{"formula": "Li₇Hf₁₄N₁₈", "sg": "P3̄1m", "xc": "r²SCAN", "shear modulus G [GPa]": 158, "modulus of elasticity [GPa]": 374}
{"formula": "Cr₃Si₅B", "sg": "C2", "xc": "r²SCAN", "shear modulus G [GPa]": 179, "modulus of elasticity [GPa]": 424}
{"formula": "NaSr4Ni6Zn2Si", "sg": "P-3m1", "xc": "r²SCAN+rVV10", "shear modulus G [GPa]": 18, "modulus of elasticity [GPa]": 47}
{"formula": "Rh3CuGa2", "sg": "P-3m1", "xc": "r²SCAN", "shear modulus G [GPa]": 87, "modulus of elasticity [GPa]": 230}
{"formula": "CuHg2GaS4", "sg": "I-42m", "xc": "r²SCAN", "shear modulus G [GPa]": 22, "modulus of elasticity [GPa]": 60}
{"formula": "PtGeS", "sg": "P2₁3", "xc": "r²SCAN+rVV10", "shear modulus G [GPa]": 89, "modulus of elasticity [GPa]": 224}
{"formula": "MoCu₂Zn₆Sn₇As₁₆", "sg": "P4̄", "xc": "r²SCAN+rVV10", "shear modulus G [GPa]": 24, "modulus of elasticity [GPa]": 65}
{"formula": "La₃AlN", "sg": "P6₃/mmc", "xc": "r²SCAN", "shear modulus G [GPa]": 37, "modulus of elasticity [GPa]": 92}